Computed values

Cu2Ga2SeS3 (C2, #5), (20-1) facet, terminated by S over Ga, from the bulk band edges
functional: HSE06
electron affinity: 4.01 eV

wurtzite GaAs (P63mc), (11-20) surface, ending in GaAs over GaAs, from the bulk band edges
functional: HSE06
electron affinity: 3.79 eV
experiment: GaAs (F-43m): electron affinity 4.07 eV (300 K)

Pr2O2Te (I4/mmm, #139), (101) facet, terminated by Pr over O, from the bulk band edges
functional: r2SCAN
remark: 4f levels left out
electron affinity: 0.89 eV

wurtzite BAs (P63mc, #186), (10-11) facet, terminated by B over As, from the bulk band edges
functional: HSE06
electron affinity: 3.17 eV